Crystal; Symmetry; Theory; Remark; Result
ZnSnSb2; I-42d; G0W0 from HSE06 with spin-orbit coupling; -; "E_inv (G0W0, negative for inverted bands) 0.39 eV; energy margin of the class assignment at the G0W0 level 0.39 eV; lasting inversion energy E_inv at the G_0W_0 level 0.39 eV"
GaV2O4; I41md; HSE06; -; HSE06 mean altermagnetic band splitting 0.081 eV
Ni2Hf2Ti3O12; Pc; r²SCAN+U; not an altermagnet; "spin polarisation of the current along its most favourable direction 0.00 %; largest altermagnetic splitting between spin-up and spin-down bands 0.00 eV; average altermagnetic spin splitting 0.000 eV"
Ta2O3; R-3; r2SCAN; -; bulk modulus B0 164 GPa
Mg2Be9Si2; I4/mcm; r2SCAN; -; "modulus of elasticity in shear 48 GPa; elastic modulus 124 GPa"
Fe4Ni3PtSi16; P4/mmm; r2SCAN; -; mean atomic volume 13 Å³ per atom
Sr5P2O2; Pbam; r²SCAN+rVV10; -; "mass per unit volume 4.04 g/cm3; energy relative to competing phases 36 meV atom⁻¹; cohesive energy 4.55 eV/atom"
Zn2MoTc2N6; Cm; HSE06; -; theoretical electronic band gap 0.7 eV
LaAlSiS5; P2_1/c; r²SCAN+rVV10; -; "mass per unit volume 3.14 g/cm3; energy relative to competing phases 27 meV atom⁻¹; cohesive energy 5.00 eV/atom"
CrIr2; Cmcm; r2SCAN; -; total magnetic moment per atom 0.2 μ_B/atom
AgTiVO5; P2_1/c; r2SCAN; -; "mass per unit volume 4.68 g/cm3; energy relative to competing phases 23 meV atom⁻¹; cohesive energy 5.69 eV/atom"
TaPt2B; P-1; r2SCAN; -; mean atomic volume 13 Å³ per atom